Computed values

At the PET-MAD-S 1.6 (machine-learned potential) level, Cs2CaI2Cl2 (space group I4/mmm) (remark: doubtful: the cell and its end members may not have kept one structure) shows a ΔH_mix relative to Cs2CaI4 (I4/mmm) and Cs2CaCl4 (I4/mmm) of 77.73 meV per atom.
At the LAK level, Cs2CaICl3 (space group Immm) (remark: doubtful: it includes the strain energy of another functional's geometry) shows a ΔH_mix relative to Cs2CaI4 (I4/mmm) and Cs2CaCl4 (I4/mmm) of 74.50 meV per atom.